Computed values

W₃Mo₂ in Fmmm (ε_biax = -3% in the (001) plane) was studied in GGA-PBEsol, where its maximum distance from Mo to its first-shell neighbors equals 2.744 Å and its (001) out-of-plane strain equals 2.649 %.
Within GGA-PBE, Ti₂HfMoC₄ in P2/m (uniaxial strain ε = +1.2% along [001]) is found to have a maximum distance from Mo to its first-shell neighbors of 2.214 Å and an average transverse strain of -0.251 %.
Within GGA-PBE, WMo₂Ni₂ in C2/m (uniaxial strain ε = -2% along [100]) is found to have a maximum distance from Mo to its first-shell neighbors of 3.094 Å and an average transverse strain of 0.612 %.
Within GGA-PBE, TaWMo2P4 in Cm (-1% biaxial strain in the (100) plane) is found to have a maximum distance from Mo to its first-shell neighbors of 2.501 Å and a (100) out-of-plane strain of 0.546 %.
Within rev-vdW-DF2, PtMoS₄ in P2/m (2 GPa) is found to have a maximum distance from Mo to its first-shell neighbors of 2.427 Å and a relative volume change of -4.120 %.
TiMoSi4 in Amm2 (+1.2% biaxial strain in the (100) plane) was studied in GGA-PBEsol, where its maximum distance from Mo to its first-shell neighbors equals 2.953 Å and its (100) out-of-plane strain equals -1.215 %.
WMo₃Ir₂Pt₂ in Pmm2 (uniaxial strain ε = +3.6% along [010]) was studied in GGA-PBEsol, where its maximum distance from Mo to its first-shell neighbors equals 2.834 Å and its average transverse strain equals -0.859 %.
WMoO₆ in Pmc2₁ (uniaxial strain ε = +0.5% along [010]) was studied in rVV10, where its maximum distance from Mo to its first-shell neighbors equals 2.153 Å and its average transverse strain equals -0.157 %.